First-principles data

crystal, space group, system, method, remark, work function φ [eV]
VRh5, -, "(010) film, about 11 Å thick, with Ir for the outermost Rh", optB88-vdW, -, 5.48
In2Ni2Sr, -, "slab cut parallel to the (001) plane, thickness: approx. 10 Å, indexing: ordered cell, substitution: Al for outermost In", r2SCAN, -, 4.12
TiCo2Ge, Fm-3m, "(110) surface, 4.1 Å film", PBEsol, -, 4.15
Co3Cu (110), P4/mmm, 3.5 Å thick film, HSE06, doubtful, 4.01
BiCaRh (010), Pnma, 7.0 Å thick film, rev-vdW-DF2, -, 3.73
CuMg3Y3Zn2 (10-10), P-62m, 6.4 Å thick film, HSE06, -, 2.98
CuHfPdPt (100), I-4m2, 7.9 Å thick film, SOGGA, -, 4.50
AlNbRhRu, -, "slab cut parallel to the (110) plane, around 8 Å in thickness", PBEsol, -, 4.50
BaGaIr2Sn (100), P4/nmm, 8.9 Å thick film, PBEsol, -, 3.56
LaC8, P6/mmm, "(10-11) surface, 6.3 Å film", PBEsol, -, 2.07
Cu2Mg4Zn (0001), R-3m, 7.0 Å thick film, PBEsol, -, 3.43
CoCu, R-3m, "(10-11) surface, 4.3 Å film", r2SCAN, -, 4.66
Rh2SnY (10-10), P6_3/mmc, 3.8 Å thick film, PBEsol, -, 3.59
La2PdCuGe2, P-6m2, "(11-20) surface, 8.6 Å film", PBEsol, -, 3.86
S8Se2TaW4, Cm, "isolated sheet, number of layers: 1", optB88-vdW, -, 5.76
Ag4Al3Cu (110), P2/m, 12.3 Å thick film, HSE06, -, 4.51
Mo2ReS4Se2, Cm, "sheet, 1 layer", r2SCAN+D3(BJ), -, 4.11
Mo9W (110), P4/mmm, 4.4 Å thick film, HSE12, -, 4.57
N3Ti2Zr2 (001), C2/m, 10.2 Å thick film, r2SCAN, -, 3.56
In6YZr5 (001), Immm, 13.4 Å thick film, r2SCAN+D3(BJ)-ATM, -, 3.96
AgAu4Pd4 (100), I4/mmm, 4.2 Å thick film, PBEsol, -, 5.25
Mo2NbSe6, Cm, "isolated sheet, number of layers: 1", LDA, -, 5.68
In2Rh2Sn (10-10), P-3m1, 7.7 Å thick film, r2SCAN+SOC, -, 4.49
NbRhPt3, Cmcm, "(001) surface, 7.7 Å film", r2SCAN+SOC, -, 4.97
Mg4NiO5 (100), C2/m, 12.8 Å thick film, vdW-DF2, -, 4.52
FeIn4Ir5 (110), P4/mmm, 8.5 Å thick film, HSE06, doubtful, 4.60
Hf4GePN2, P-6m2, "(11-20) surface, 6.6 Å film", v2-sregTM, -, 3.84
CoGa4IrSc2 (010), Amm2, 8.1 Å thick film, r2SCAN, -, 4.43
Au2Nb (11-20), P6/mmm, 11.6 Å thick film, r2SCAN+SOC, -, 5.12
BBi2Pd6 (111), Fm-3m, 9.6 Å thick film, vdW-DF, -, 4.41
Ca2In6Mg, -, "slab cut parallel to the (10-10) plane, thickness: approx. 11 Å, indexing: ordered cell, substitution: Ga for outermost In", PBEsol, -, 3.44
GaInSSe, -, "Si_Ga center in a sheet, 1-in-9 replacement", r2SCAN, doubtful, 4.19